Compound; Case; Theory; Remark; Result
V_O + N near the interface of a-Al2O3 on a-InGa3Zn2O8; a-InGa3Zn2O8 side of interface 1, d = 2.6 Å; HISS; "one site in one model; a metastable level in HSE06; the glass itself may hold the carrier; the same calculation in HSE06 missed its lab check"; transition level above valence band of amorphous InGa3Zn2O8 (+1/0) 3.25 eV
a Ga vacancy near the interface of amorphous HfO2 on amorphous InGa3Zn2O8; 3.0 Å into the amorphous InGa3Zn2O8 from interface 1; HISS; "one site in one model; a metastable level in HSE06; the defect moves or rebonds away from this site; includes a wider rearrangement of the stack; the same calculation in HSE06 missed its lab check"; "transition level above valence band of amorphous InGa3Zn2O8 (+2/+1) 1.66 eV; transition level above valence band of amorphous InGa3Zn2O8 (+1/0) 1.49 eV"